InTeCl (P213, cubic) by r²SCAN+rVV10 → pressure coefficient of the mean refractive index 22.20 10⁻³ per GPa, largest longitudinal-mode acousto-optic figure of merit 83.74 10⁻¹⁵ s³/kg, largest Brillouin scattering figure of merit n⁷p²/ρv 1453.9 10⁻⁹ m² s/kg
Pr3Ga5O12 garnet by GGA-PBEsol → pressure coefficient of the mean refractive index -1.38 10⁻³ per GPa, maximum stress-optic coefficient 3.66 per TPa, largest longitudinal-mode acousto-optic figure of merit 0.81 10⁻¹⁵ s³/kg, largest Brillouin scattering figure of merit n⁷p²/ρv 6.1 10⁻⁹ m² s/kg
RbZnAsO4 (P21, monoclinic) by r²SCAN → pressure coefficient of the mean refractive index 10.17 10⁻³ per GPa, maximum stress-optic coefficient 11.63 per TPa, largest longitudinal-mode acousto-optic figure of merit 7.38 10⁻¹⁵ s³/kg, largest Brillouin scattering figure of merit n⁷p²/ρv 126.8 10⁻⁹ m² s/kg
ordered K0.25Na1.75BeI4 (P-1, triclinic) by r²SCAN+rVV10 → pressure coefficient of the mean refractive index 42.52 10⁻³ per GPa, maximum stress-optic coefficient 15.2 per TPa, largest longitudinal-mode acousto-optic figure of merit 54.26 10⁻¹⁵ s³/kg, largest Brillouin scattering figure of merit n⁷p²/ρv 334.4 10⁻⁹ m² s/kg
cesium lithium vanadium oxide (Cs2LiVO4) (Cmc21, orthorhombic) by r²SCAN+rVV10 → pressure coefficient of the mean refractive index 15.73 10⁻³ per GPa, largest longitudinal-mode acousto-optic figure of merit 11.81 10⁻¹⁵ s³/kg, largest Brillouin scattering figure of merit n⁷p²/ρv 194 10⁻⁹ m² s/kg
RbBiW2O8 (C2/c) by r²SCAN+rVV10 → pressure coefficient of the mean refractive index 7.05 10⁻³ per GPa, maximum stress-optic coefficient 6.73 per TPa, largest longitudinal-mode acousto-optic figure of merit 11.8 10⁻¹⁵ s³/kg, largest Brillouin scattering figure of merit n⁷p²/ρv 319.4 10⁻⁹ m² s/kg
K2PtH6 (Fm-3m) by r²SCAN+rVV10 → pressure coefficient of the mean refractive index 21.40 10⁻³ per GPa, maximum stress-optic coefficient 7.53 per TPa, largest longitudinal-mode acousto-optic figure of merit 10.46 10⁻¹⁵ s³/kg, largest Brillouin scattering figure of merit n⁷p²/ρv 114 10⁻⁹ m² s/kg
Cs2Se3S2 (Cm) by r²SCAN+rVV10 → pressure coefficient of the mean refractive index 46.88 10⁻³ per GPa, maximum stress-optic coefficient 202.66 per TPa, largest longitudinal-mode acousto-optic figure of merit 417.43 10⁻¹⁵ s³/kg, largest Brillouin scattering figure of merit n⁷p²/ρv 4366 10⁻⁹ m² s/kg
RbAsH2 (C2, monoclinic) by r²SCAN+rVV10 → pressure coefficient of the mean refractive index 56.23 10⁻³ per GPa, maximum stress-optic coefficient 48.58 per TPa, largest longitudinal-mode acousto-optic figure of merit 158.98 10⁻¹⁵ s³/kg, largest Brillouin scattering figure of merit n⁷p²/ρv 596 10⁻⁹ m² s/kg
phenakite-type LiZnPO4 by r²SCAN+rVV10 → pressure coefficient of the mean refractive index 2.16 10⁻³ per GPa, maximum stress-optic coefficient 5.56 per TPa, largest longitudinal-mode acousto-optic figure of merit 0.47 10⁻¹⁵ s³/kg, largest Brillouin scattering figure of merit n⁷p²/ρv 28.0 10⁻⁹ m² s/kg
potassium gold fluoride (KAuF6) (R-3, rhombohedral) by r²SCAN → pressure coefficient of the mean refractive index 30.35 10⁻³ per GPa, maximum stress-optic coefficient 12.4 per TPa, largest longitudinal-mode acousto-optic figure of merit 23.45 10⁻¹⁵ s³/kg
potassium copper phosphide (K2CuP) (Cmcm, orthorhombic) by r²SCAN+rVV10 → pressure coefficient of the mean refractive index 22.57 10⁻³ per GPa, maximum stress-optic coefficient 99.07 per TPa, largest longitudinal-mode acousto-optic figure of merit 183.44 10⁻¹⁵ s³/kg, largest Brillouin scattering figure of merit n⁷p²/ρv 716 10⁻⁹ m² s/kg